Pb3HgMgTe5 (R3m) (ε = +2.4% along [0001], all other strain components zero) was studied in GGA-PBE, where its E_strain equals 3.376 meV per atom and its tension-positive uniaxial stress equals 1.370 GPa.